Task: estimate the r2SCAN meta-GGA result for the W-Cu compound WCu63 (Fm-3m).
Answer: net moment 0.02 μB/atom

Q: What does DFT (PBEsol) give for the Ti-Nb-Bi compound Ti2NbBi (P42/mmc)?
A: The net moment is 0.00 μB/atom.

Q: What does r²SCAN+rVV10 give for barium strontium oxide (Ba3Sr4O7) (R-3m)?
A: The net moment is 0.00 μB/atom.

Task: estimate the HSE06 hybrid DFT result for NaY(PO4)F (C2/m).
Answer: net moment 0.00 μB/atom

Q: What does r²SCAN+rVV10 give for MnSI (Pmmn)?
A: The net moment is 1.33 μB/atom.

Task: estimate the HSE06 hybrid DFT result for barium zinc oxide (BaZn7O8) (P3m1).
Answer: net moment 0.00 μB/atom

Task: estimate the HSE06 hybrid DFT result for B6P (R-3m).
Answer: net moment 0.00 μB/atom

Task: estimate the r2SCAN meta-GGA result for sulvanite (Cu3VS4).
Answer: net moment 0.00 μB/atom